Calculated properties

- OH-terminated α-cristobalite SiO$_2$(101) with 4.9 single Si-OH groups per nm², band of the Si-O stretch of O bonded to Hf and Si (mixed with the rock of CH3 bonded to C; one mode per cell) at the reacting site after the step O-HfCl3* + iPrOH → O-HfCl2(OiPr)* + HCl (earlier: HfCl4 binds at O-H and loses Cl as HCl), 1.6 nm² surface cell: r²SCAN+rVV10 (remark: such values missed their lab check in r2SCAN+rVV10; the product may have lower forms) harmonic frequency 1055 cm-1